Relaxed structures from a DFT study of interstitial Cu at the P core of the perfect 60° dislocation in InP (F-43m)

They can include metastable forms and reference structures, such as a clean host or a free molecule. Learned potentials proposed many of the starting structures, and made any amorphous part.

The defect in the dipole's cell (CuIn288P288, charge +3), relaxed in r2SCAN:
577
Lattice="19.6787 -20.5315 -0.9592 23.5939 20.5315 0.4259 0 0 16.707" pbc="T T T"
P 25.758 -0.476 -0.326
In 19.089 -2.98 -0.057
P 16.742 -3.892 0.03
P 23.936 -3.851 -0.047
In 26.349 -2.991 -0.042
P 21.716 -7.262 0.126
In 24.123 -6.412 0.1
P 31.573 -3.564 0.1
P 21.527 -17.539 0.191
In 23.977 -16.657 0.181
P 24.143 -14.093 0.217
In 19.35 -13.25 0.249
In 26.579 -13.243 0.239
P 19.385 -10.691 0.25
P 26.645 -10.664 0.202
In 21.783 -9.823 0.198
In 29.075 -9.783 0.239
P 29.089 -7.178 0.153
In 16.929 -6.447 0.195
In 31.518 -6.214 0.203
In 16.816 -16.696 0.252
P 16.96 -14.142 0.318
P 14.591 -7.402 0.334
In 14.647 -9.932 0.354
In 12.146 -3.497 0.375
In 34.201 -2.89 0.407
P 12.249 -10.731 0.513
P 11.647 -0.978 0.526
In 9.803 -6.705 0.621
P 42.133 -0.473 0.571
In 37.472 0.432 0.603
P 7.39 -7.375 0.739
P 35.002 -0.417 0.687
P 9.783 -4.2 0.77
P 38.01 2.95 0.754
In 5.309 -2.962 0.861
In 33.454 4.051 0.93
In 35.861 7.28 0.872
P 33.444 6.558 0.987
P 5.938 -0.439 1.071
In 1.302 0.464 1.088
P 31.096 3.173 1.06
In 31.007 10.636 1.084
In 8.327 0.509 1.19
P 9.192 2.928 1.228
In 28.66 7.327 1.164
P 28.61 9.852 1.192
P 11.775 6.279 1.3
P 26.31 6.408 1.301
In 14.202 7.23 1.349
P 14.211 9.835 1.275
P 21.488 9.81 1.341
In 16.652 10.678 1.334
In 23.886 10.683 1.297
P 23.942 13.24 1.329
P 16.723 13.258 1.33
In 26.33 14.136 1.268
In 11.785 3.661 1.36
In 26.452 3.866 1.359
P 19.128 6.395 1.401
In 21.536 7.253 1.376
In 19.169 14.091 1.363
P 19.39 16.653 1.427
P 26.509 16.692 1.355
In 21.843 17.541 1.426
P 16.882 2.962 1.498
P 24.109 2.951 1.48
In 19.297 3.84 1.501
P 15.017 -0.536 1.696
P 29.317 -0.423 1.724
In 17.373 0.432 1.706
In 24.53 0.421 1.729
P 22.16 -0.469 1.752
In 22.677 -2.994 2.02
In 31.424 0.85 2.02
P 20.291 -3.856 2.057
P 27.678 -3.802 2.084
In 15.598 -3.038 2.121
In 30.12 -2.893 2.127
P 25.375 -7.244 2.203
In 20.501 -6.411 2.211
In 27.796 -6.376 2.224
P 17.947 -17.579 2.333
In 20.361 -16.662 2.286
P 20.529 -14.105 2.334
In 22.941 -13.235 2.308
P 22.995 -10.671 2.289
P 30.279 -10.707 2.339
In 18.198 -9.838 2.344
In 25.413 -9.816 2.284
P 18.119 -7.283 2.29
P 32.729 -7.155 2.314
In 15.817 -13.263 2.42
P 13.392 -4.192 2.406
P 15.822 -10.723 2.454
In 13.425 -6.707 2.47
In 35.202 -6.385 2.456
P 35.386 -3.809 2.502
In 11.045 -9.954 2.622
In 37.901 -2.993 2.559
P 11.022 -7.436 2.689
P 38.562 -0.488 2.686
In 41.01 0.427 2.663
In 6.255 -6.489 2.838
In 8.665 -3.223 2.841
P 11.475 -0.915 2.822
In 34.05 0.675 2.816
P 6.294 -3.944 2.941
In 36.957 3.909 2.856
P 37.021 6.436 2.945
P 34.564 3.155 2.996
In 32.26 7.349 3.093
P 9.344 -0.736 3.163
P 2.45 -0.432 3.17
In 4.901 0.477 3.213
P 5.477 2.999 3.241
In 29.92 4.034 3.162
P 29.87 6.542 3.239
P 32.216 9.864 3.159
In 7.962 3.84 3.305
P 8.102 6.407 3.302
In 27.439 10.702 3.292
In 13.008 10.759 3.347
P 27.458 13.242 3.347
In 10.561 7.219 3.369
In 25.12 7.27 3.394
P 17.867 9.817 3.428
P 25.063 9.818 3.38
In 20.29 10.668 3.431
P 20.363 13.232 3.446
In 22.778 14.108 3.428
P 13.138 2.915 3.492
P 27.648 3.003 3.453
P 15.462 6.39 3.454
P 22.741 6.391 3.468
In 17.895 7.248 3.48
P 23.005 16.665 3.5
In 25.42 17.583 3.47
In 13.664 0.418 3.629
P 20.529 2.965 3.607
In 15.601 3.822 3.555
In 22.912 3.84 3.558
P 18.57 -0.459 3.833
In 20.949 0.43 3.821
In 28.078 0.494 3.775
P 25.758 -0.475 3.852
P 23.936 -3.853 4.135
In 19.092 -2.981 4.137
In 26.348 -2.99 4.138
P 16.744 -3.885 4.244
P 21.717 -7.263 4.308
P 29.09 -7.184 4.329
In 24.124 -6.414 4.283
P 31.572 -3.567 4.276
In 12.054 -3.253 4.297
P 21.519 -17.538 4.372
In 16.818 -16.692 4.432
In 23.964 -16.651 4.374
P 24.141 -14.09 4.4
In 19.352 -13.248 4.43
In 26.576 -13.239 4.427
P 19.386 -10.689 4.432
P 26.645 -10.662 4.383
In 21.785 -9.825 4.379
In 29.077 -9.79 4.415
In 16.927 -6.438 4.382
In 31.517 -6.218 4.379
P 16.961 -14.139 4.501
In 14.646 -9.911 4.569
P 14.589 -7.381 4.589
In 34.199 -2.892 4.583
P 12.254 -10.733 4.691
P 42.139 -0.472 4.741
In 9.83 -6.606 4.779
In 37.467 0.434 4.779
P 7.42 -7.325 4.906
P 9.778 -4.076 4.897
P 34.998 -0.417 4.865
P 38.011 2.952 4.933
In 5.354 -2.938 5.073
In 33.454 4.051 5.107
In 35.863 7.279 5.05
P 31.096 3.171 5.237
P 33.447 6.558 5.164
P 6.131 -0.451 5.254
In 1.308 0.463 5.257
In 28.669 7.346 5.341
In 31.024 10.677 5.26
In 8.649 0.434 5.352
P 9.239 2.934 5.379
P 28.627 9.874 5.366
In 26.458 3.875 5.536
P 11.782 6.304 5.475
P 26.32 6.419 5.477
In 14.209 7.241 5.529
P 14.214 9.843 5.45
P 21.489 9.811 5.518
In 16.655 10.684 5.511
In 23.887 10.687 5.475
P 23.95 13.245 5.507
P 16.726 13.262 5.505
In 19.173 14.094 5.537
In 26.34 14.143 5.453
P 26.546 16.698 5.543
In 11.803 3.698 5.556
P 19.124 6.392 5.576
In 21.532 7.252 5.552
P 19.398 16.655 5.599
In 21.853 17.541 5.595
P 16.869 2.969 5.668
P 24.116 2.956 5.657
In 19.289 3.833 5.675
P 14.861 -0.525 5.765
In 17.256 0.425 5.843
P 22.173 -0.466 5.937
P 29.316 -0.424 5.902
In 24.539 0.427 5.911
P 20.293 -3.854 6.245
In 22.679 -2.992 6.202
In 31.423 0.849 6.2
P 27.678 -3.804 6.261
In 15.481 -3.024 6.275
In 30.12 -2.894 6.304
P 25.377 -7.251 6.384
In 20.501 -6.409 6.391
In 27.797 -6.379 6.401
P 17.948 -17.581 6.51
In 20.362 -16.662 6.469
P 20.532 -14.106 6.514
In 22.946 -13.239 6.494
P 22.998 -10.674 6.471
P 30.28 -10.708 6.518
In 18.2 -9.83 6.525
In 25.418 -9.824 6.47
P 18.118 -7.277 6.476
P 32.729 -7.155 6.49
P 13.159 -3.917 6.522
In 15.816 -13.262 6.603
P 15.827 -10.723 6.647
In 13.348 -6.465 6.625
In 35.202 -6.385 6.631
P 35.386 -3.809 6.676
In 37.9 -2.994 6.73
In 11.052 -9.921 6.783
P 11.013 -7.401 6.844
In 41.005 0.426 6.829
P 38.559 -0.489 6.858
In 6.281 -6.461 7.016
In 34.049 0.677 6.995
In 36.956 3.912 7.035
P 6.38 -3.917 7.133
In 8.768 -3.17 7.062
P 37.02 6.44 7.126
P 34.564 3.157 7.174
P 2.469 -0.437 7.322
In 4.936 0.454 7.333
In 29.923 4.038 7.337
In 32.264 7.362 7.265
P 32.224 9.879 7.33
P 9.568 -0.74 7.432
P 5.49 2.984 7.409
P 29.875 6.548 7.415
In 7.98 3.818 7.464
P 8.111 6.39 7.474
In 27.447 10.713 7.467
In 13.008 10.76 7.524
P 27.481 13.255 7.524
P 13.158 2.876 7.641
P 27.651 3.006 7.63
P 15.465 6.39 7.631
P 22.743 6.391 7.641
In 10.566 7.218 7.55
In 25.122 7.274 7.568
P 17.867 9.818 7.603
P 25.071 9.824 7.555
In 20.29 10.669 7.607
P 20.362 13.232 7.622
In 22.777 14.107 7.603
In 25.42 17.582 7.639
In 15.584 3.817 7.726
In 22.91 3.839 7.732
In 17.894 7.249 7.655
P 23.005 16.664 7.673
In 13.588 0.317 7.793
P 20.526 2.966 7.779
P 18.524 -0.451 7.968
P 25.76 -0.474 8.034
In 20.915 0.425 7.978
In 28.079 0.496 7.955
P 23.938 -3.85 8.313
In 19.041 -2.973 8.294
In 26.35 -2.989 8.315
P 16.683 -3.865 8.391
P 21.533 -17.546 8.546
P 21.719 -7.26 8.485
P 29.091 -7.186 8.506
In 24.124 -6.41 8.458
P 31.574 -3.567 8.452
In 16.817 -16.699 8.607
In 23.99 -16.676 8.553
P 24.151 -14.109 8.579
In 26.593 -13.277 8.615
In 19.351 -13.247 8.606
P 19.388 -10.689 8.607
P 26.652 -10.689 8.565
In 21.786 -9.822 8.555
In 29.077 -9.792 8.592
In 16.903 -6.416 8.551
In 31.518 -6.218 8.555
P 11.425 -0.663 8.63
P 16.964 -14.146 8.676
In 14.619 -9.846 8.717
P 14.538 -7.301 8.706
In 12.067 -3.117 8.706
In 34.2 -2.891 8.758
P 12.243 -10.706 8.863
P 42.133 -0.476 8.903
In 9.813 -6.661 8.957
P 35.001 -0.418 9.041
In 37.47 0.432 8.955
P 7.402 -7.356 9.085
P 9.816 -4.165 9.088
P 38.01 2.95 9.109
In 5.338 -2.965 9.243
In 35.862 7.302 9.224
In 33.455 4.061 9.283
P 33.447 6.569 9.339
P 6.011 -0.467 9.448
In 8.488 0.42 9.423
In 1.302 0.459 9.402
P 31.098 3.178 9.414
In 31.014 10.656 9.435
P 9.233 2.89 9.541
In 28.663 7.334 9.516
P 28.618 9.859 9.541
P 11.784 6.276 9.648
P 14.212 9.839 9.627
In 23.889 10.684 9.65
In 26.337 14.133 9.626
In 11.808 3.65 9.688
In 26.452 3.868 9.712
P 19.131 6.398 9.749
P 26.313 6.411 9.653
In 14.204 7.235 9.701
In 21.537 7.253 9.727
P 21.491 9.811 9.693
In 16.653 10.681 9.686
P 23.947 13.24 9.682
P 16.723 13.26 9.681
In 19.169 14.092 9.711
P 26.531 16.686 9.715
P 16.881 2.973 9.834
P 24.108 2.952 9.834
In 19.293 3.84 9.848
P 19.39 16.653 9.772
In 21.843 17.538 9.763
P 14.938 -0.514 9.955
In 17.3 0.431 10.034
P 22.144 -0.465 10.105
P 29.322 -0.421 10.079
In 24.518 0.422 10.083
P 20.271 -3.849 10.398
P 27.682 -3.803 10.437
In 22.661 -2.99 10.368
In 31.427 0.855 10.375
In 15.511 -2.997 10.481
In 30.123 -2.893 10.481
In 20.362 -16.668 10.636
P 22.999 -10.674 10.642
In 25.418 -9.821 10.636
P 18.107 -7.272 10.635
P 25.38 -7.249 10.556
In 20.49 -6.404 10.559
In 27.799 -6.378 10.577
P 17.95 -17.587 10.683
P 20.532 -14.11 10.685
In 22.943 -13.237 10.659
P 30.28 -10.713 10.693
In 18.193 -9.827 10.693
P 32.729 -7.154 10.667
In 15.812 -13.25 10.763
P 15.814 -10.708 10.783
In 13.358 -6.505 10.82
In 35.203 -6.384 10.807
P 13.221 -3.968 10.792
P 35.386 -3.809 10.853
In 37.901 -2.994 10.906
In 11.048 -9.922 10.973
P 11.008 -7.404 11.039
P 38.565 -0.491 11.033
In 41.014 0.42 11.002
In 6.266 -6.484 11.189
In 8.74 -3.256 11.188
In 34.053 0.678 11.17
In 36.956 3.915 11.208
P 6.338 -3.949 11.318
P 34.565 3.159 11.348
P 37.018 6.444 11.295
In 32.262 7.361 11.444
P 9.474 -0.774 11.51
P 2.389 -0.446 11.495
In 4.84 0.431 11.523
In 29.921 4.039 11.514
P 32.22 9.877 11.511
P 5.497 2.946 11.604
In 8.006 3.733 11.634
P 29.872 6.548 11.592
In 27.441 10.698 11.642
P 8.126 6.331 11.669
In 10.572 7.209 11.714
In 25.118 7.266 11.745
P 25.063 9.814 11.732
In 13.009 10.761 11.698
P 27.466 13.236 11.701
P 13.177 2.924 11.822
P 27.649 3.005 11.806
P 15.476 6.404 11.805
P 22.737 6.386 11.82
In 17.905 7.254 11.828
P 17.87 9.822 11.78
In 20.291 10.668 11.781
P 20.357 13.23 11.797
In 22.77 14.101 11.776
P 22.982 16.658 11.845
In 25.392 17.57 11.806
In 13.689 0.405 11.947
In 15.616 3.835 11.892
In 22.905 3.835 11.911
P 20.519 2.964 11.958
In 28.076 0.495 12.126
P 18.525 -0.456 12.173
P 25.756 -0.474 12.201
In 20.915 0.425 12.169
P 23.932 -3.851 12.477
In 19.067 -2.975 12.475
In 26.346 -2.99 12.486
P 11.445 -0.701 12.532
In 24.121 -6.411 12.628
P 16.717 -3.877 12.573
P 31.575 -3.566 12.63
P 21.526 -17.543 12.72
In 23.974 -16.655 12.708
P 24.144 -14.094 12.747
P 26.65 -10.675 12.73
In 21.783 -9.823 12.725
P 21.715 -7.261 12.651
P 29.092 -7.185 12.682
In 16.916 -6.429 12.729
In 31.519 -6.217 12.732
In 16.817 -16.698 12.777
P 16.961 -14.144 12.837
In 19.35 -13.25 12.776
In 26.584 -13.257 12.763
P 19.385 -10.691 12.774
In 29.079 -9.792 12.765
In 14.635 -9.896 12.887
P 14.57 -7.362 12.87
In 12.046 -3.198 12.914
In 34.203 -2.891 12.936
Cu 7.827 -0.571 12.913
P 12.248 -10.726 13.039
P 42.122 -0.475 13.091
In 37.476 0.432 13.131
In 9.811 -6.649 13.151
P 35.006 -0.417 13.216
P 7.401 -7.349 13.267
P 9.771 -4.134 13.287
P 38.01 2.951 13.282
In 5.216 -3.049 13.418
In 35.861 7.285 13.4
In 33.454 4.053 13.459
P 33.445 6.559 13.515
P 5.794 -0.596 13.634
In 1.285 0.463 13.596
P 31.096 3.172 13.588
In 31.014 10.66 13.616
In 28.663 7.337 13.695
P 28.618 9.863 13.721
P 9.408 3.041 13.785
P 11.834 6.379 13.836
P 26.314 6.413 13.83
P 14.23 9.873 13.806
In 23.873 10.662 13.828
In 26.303 14.083 13.803
In 11.925 3.806 13.89
In 26.453 3.87 13.889
P 19.118 6.382 13.929
In 21.525 7.24 13.906
In 14.253 7.284 13.881
P 21.476 9.797 13.871
In 16.669 10.699 13.864
P 23.915 13.214 13.861
P 16.729 13.272 13.859
In 19.174 14.097 13.89
P 26.44 16.623 13.894
In 21.84 17.539 13.944
P 16.861 2.956 14.02
P 24.111 2.953 14.01
In 19.281 3.823 14.031
P 19.389 16.657 13.952
In 9.924 0.601 14.089
P 14.848 -0.534 14.186
In 17.254 0.409 14.222
P 22.164 -0.468 14.279
P 29.316 -0.424 14.253
In 24.532 0.424 14.258
In 22.678 -2.994 14.545
In 31.425 0.848 14.547
P 20.292 -3.855 14.576
P 27.677 -3.803 14.611
In 15.537 -3.015 14.649
P 25.375 -7.247 14.729
In 20.501 -6.41 14.735
In 30.12 -2.894 14.656
In 20.36 -16.666 14.814
In 22.94 -13.235 14.835
P 22.995 -10.671 14.817
In 25.414 -9.82 14.809
P 18.12 -7.285 14.81
P 32.731 -7.15 14.847
In 27.796 -6.378 14.751
P 17.946 -17.58 14.86
P 20.529 -14.108 14.861
In 15.818 -13.274 14.938
P 30.281 -10.698 14.875
In 18.201 -9.838 14.868
P 13.274 -4.062 14.924
P 15.828 -10.737 14.958
In 13.379 -6.6 14.972
In 35.204 -6.382 14.987
P 35.388 -3.807 15.033
In 11.048 -9.948 15.145
In 37.904 -2.993 15.089
P 11.01 -7.431 15.213
P 38.565 -0.489 15.215
In 41.013 0.424 15.192
In 34.052 0.674 15.345
In 6.281 -6.467 15.377
In 8.774 -3.203 15.421
In 36.955 3.908 15.385
P 6.37 -3.919 15.48
P 34.563 3.155 15.525
P 37.019 6.436 15.474
In 32.261 7.349 15.62
P 2.396 -0.433 15.688
In 4.831 0.497 15.703
P 5.498 2.995 15.75
In 29.921 4.032 15.69
P 32.218 9.865 15.686
In 7.999 3.827 15.832
P 8.114 6.398 15.822
P 29.87 6.541 15.768
In 27.445 10.707 15.823
In 10.569 7.231 15.907
In 25.12 7.27 15.923
P 25.067 9.819 15.909
In 13.011 10.767 15.881
P 27.477 13.249 15.88
P 13.149 2.853 16.033
P 27.648 3.002 15.982
P 15.465 6.378 15.989
P 22.74 6.389 15.997
In 17.895 7.241 16.011
P 17.864 9.811 15.958
In 20.286 10.663 15.962
P 20.352 13.226 15.977
In 22.765 14.101 15.959
P 22.974 16.659 16.031
In 25.38 17.579 15.993
P 20.524 2.963 16.136
In 15.598 3.803 16.091
In 22.909 3.838 16.087
P 9.702 -0.82 16.193
P 18.548 -0.461 16.331
In 13.746 0.346 16.308
In 20.933 0.425 16.333
In 28.078 0.493 16.305
